First-principles data

LiIn (Pm3̄m, no. 221), (110) face, film thickness 18.9 Å by PET-MAD-S 1.6 (machine-learned potential) → surface energy 0.51 J/m^2